{"compound": "tetragonal ordered Sn₀.₆₂₅Ge₀.₃₇₅O", "space_group": "P4mm", "system": "P4mm order with 33% unlike pairs", "method": "LDA", "remark": "doubtful: it includes the strain energy of another functional's geometry", "energy difference ΔE with respect to the P4mm arrangement having 50% dissimilar-atom pairs [meV/atom]": 5.283}